crystal; case; functional; remark; result
Si(SiH3)2(OH)-H cluster (silicon model) with its Si-H bond oxidized by H2O2 and F⁻ in aqueous solution; stepwise oxidation mechanism, with 3 additional explicit waters, etchant as a preformed complex at 1 M; r2SCAN-D4/SMD//B3LYP-D4; this method missed its lab check; "Gibbs free energy of association of the separated reactants into the reactant complex at 25 °C 9.2 kJ/mol; relative Gibbs energy of the intermediate adduct (25 °C, separated reactants taken as zero) 43.7 kJ/mol; TS2 free energy relative to the sum of the isolated reactants (H-O forms as Si-H and O-O break with H transfer, T = 25 °C) 48.4 kJ/mol; Gibbs free energy of the product complex relative to the separated reactants at 25 °C -424.7 kJ/mol"
Mo(110) with no preadsorbed species; "band of the antisymmetric Mo-O stretch of O bonded to three Mo (the higher in wavenumber of 2 such; one mode per cell) at the reacting site after the step OMe* → O* + CH3* (earlier: OMe is adsorbed alone), 1.1 nm² supercell"; PBEsol; "such values missed their lab check in r2SCAN+rVV10; the product may have lower forms"; harmonic frequency 413 1/cm
Ga-Zn-O in the amorphous phase (Ga:Zn at. ratio 1:5); "O atom (neighbours Ga at 1.82 Å (which has 3 O), Ga at 1.86 Å (4 O), Zn at 1.96 Å (4 O); 3.21 Å from the defect) at an O vacancy holding one H (charge 0; as H on metal; the missing O was bonded to 1 Ga and 2 Zn; nearest metals Zn at 1.8 Å, Zn at 2.1 Å, Zn at 2.7 Å, Ga at 2.7 Å and Zn at 2.8 Å)"; HSE06 on r2SCAN geometries; "not checked against measurements; a learned potential made the glass; this form is never the stable one in HSE06"; "¹⁷O Fermi contact term -55.5 MHz; principal ¹⁷O hyperfine coupling constant of smallest magnitude -40.0 MHz; intermediate-magnitude principal value of the ¹⁷O hyperfine tensor -40.7 MHz; ¹⁷O hyperfine tensor eigenvalue of greatest magnitude -85.8 MHz"
a-SiO2 (4.1 OH/nm²); "reaction O-H* + O-Pd(acac)* → (O)2Pd* + Hacac (later ligand exchange; following O-H* + Pd(acac)2 → O-Pd(acac)* + Hacac; the grafted Pd is bonded to one O and one OH of the surface), 1.45 nm² surface cell"; HSE06-D3(BJ)//r2SCAN+rVV10 with a ωB97M-V cluster correction; "not checked against measurements; may be largely strain; one patch of a glass that a learned potential made"; energy required to desorb the gaseous product 2.74 eV
amorphous In-Ga oxide (In:Ga = 1:1); "Ga atom (neighbours O at 1.84, 2.00, 2.00 and 2.05 Å; H at 1.64 Å; nearest metal In at 3.29 Å; 1.64 Å from the defect) at an O vacancy with one H 3.3 Å away (charge -1; as H on metal; the missing O was bonded to 1 In and 2 Ga; the metals nearest to the vacant site are In at 1.5 Å, Ga at 1.7 Å, Ga at 2.7 Å, Ga at 3.5 Å and In at 3.7 Å)"; HSE06 on r2SCAN geometries; "such values missed their lab check; a learned potential made the glass; metals trap two of the electrons, and in HSE06 such forms are almost never as stable as charge +1"; "quadrupole interaction constant C_Q of the ⁷¹Ga nucleus 13.6 MHz; EFG asymmetry parameter η 0.71"
SiHOC(CF3)(CHC(CF3)(O)) adsorbed on Ir(100); -; optB88-vdW//rev-vdW-DF2; the same calculation in rev-vdW-DF2 missed its lab check; formation energy relative to H2O(g), CH4(g), SiH4(g), HF(g) and H2(g) 5.33 eV
hydroxylated (-111) face of monoclinic-phase HfO2 bearing 2.3 terminal and 2.3 bridging OH groups per square nanometer; "F atom (in C5HF6O2; bonded to C; one of 6 alike) of reacted hexafluoroacetylacetone (enol) (split into C5HF6O2 (on Hf) and H (on O)), at a coverage of 0.76/nm²"; r2SCAN ΔSCF on r2SCAN+rVV10 geometries; "not checked against measurements; other products may be lower"; "F 1s chemical shift relative to F bonded to C in gas-phase Hhfac, mean over 6 alike atoms -0.99 eV; initial-state part of the F 1s shift (relative to F bonded to C in gaseous Hhfac, a mean over 6 such atoms) -0.13 eV; final-state (screening) part of the F 1s shift (relative to F bonded to C in gaseous Hhfac, a mean over 6 such atoms) -0.86 eV"
one rhenium atom on an unsupported, defect-free monolayer of 1T-PtS2; -; r2SCAN+rVV10; "this method missed its lab check; may not be converged"; ETS (through-sheet penetration, free atom = 0) -3.20 eV
Si vacancy with added H near the interface of pseudomorphic Si0.75Ge0.25 on Si(001); at a depth of 3.4 Å in the Si from interface 1; HSE06; "one site in one model; not checked against measurements"; "H binding energy at fixed charge state q = +1 (free-atom reference, positive = bound) 3.08 eV; H binding energy at fixed charge state q = -1 (free-atom reference, positive = bound) 3.00 eV; H binding energy at fixed charge state q = -2 (free-atom reference, positive = bound) 2.66 eV; BE w.r.t. free H atom (positive = bound, EF at Si0.75Ge0.25 CB edge) 2.70 eV"
hexagonal BN; N–H complex (N_B–H_i), at the measured lattice, charge -2, spin 1/2, about C1 symmetry, nucleus: B with 4 N at 1.48 to 1.51 Å, 1.5 Å from the atom with the most spin; r2SCAN on HSE06 geometries; -; "CQ(¹¹B) -1.06 MHz; Voronoi spin population of the atom -0.003 electrons"
rutile GeO2 (P42/mnm) with Sb on 6.25% of the Ge sites (2.2×10²¹ cm⁻³); periodic array of neutral dopants, at the undoped r2SCAN lattice, no spin-orbit coupling; TASK on r2SCAN geometries; not checked against measurements; "VBM shift upon doping, with host-core alignment -0.104 eV; remaining spectral weight at the top of the valence band 99 %; Sb-projected weight of the valence-band edge 0.0 %; doping-induced conduction band edge shift (aligned at the host cores) -0.224 eV; spectral weight PKm(k) of the conduction band edge state 97 %; Sb character of the CBM 9.2 %"
OH-terminated α-Al2O3(0001) with 15.3 bridging OH nm⁻²; "gain peak (mostly the O-H stretch of hydrogen-bonded OH bonded to two Al; the lower in wavenumber of 2 such) in the infrared difference spectrum (after less before, reacting groups only, field normal to the surface, 20 cm-1 line width) of the step O-H* + SiCl4 → O-SiCl3* + HCl, 1.4 nm² supercell"; r2SCAN+rVV10; "such values missed their lab check in r2SCAN+rVV10; the product may have lower forms"; harmonic frequency 3771 1/cm